Computed values

Compound  Space group  Case  Theory  Calculated band gap E_g [eV]
MgPbP2  I-42d  cell parameters taken from MgGeP2  PBEsol  0.7
B2NP  P-4m2  -  GFN1-xTB (tight binding)  2.5
Be2Sn2P3As  C2  biaxial ε_∥ = -1.2%, (001) plane  HSE06  1.5
Ag2Cu2InSn  I4mm  cell parameters taken from Pd2Cu2InSn  vdW-DF2  0.0
Rb2VF4  I4/mmm  biaxial ε_∥ = +1%, (001) plane  HSE06  3.2
germanium (Ge)  -  at 3 GPa  LDA  0.4
GaAlN2  R-3m  at 6 GPa  PBEsol+SOC  2.5
V2WB6  R-3m  -  HISS  0.0